DFT results

HSE06 gives SrBaCsFrF6 [F-43m] (remark: doubtful: it includes the strain energy of another functional's geometry) a mixing enthalpy with respect to Fm-3m Fr2BaSrF6 and Fm-3m Cs2BaSrF6 of 0.085 meV atom⁻¹.